Simulation summary

Crystal & Method & Remark & Sheet density [10¹²/cm²] & Mean barrier height [eV] & Least buckling of a nitride plane [Å] & Depth of the electron gas [Å] & Subband splitting [eV] \\
\hline
NbC on nitride planes Al·Al·Al·Al·Al·Al·Al·Al·Al·Al on GaN at −2% strain, In in channel plane 3 & PBEsol & planes in order from the GaN & 14.9 & 2.11 & 0.60 & 5.76 & 1.13 \\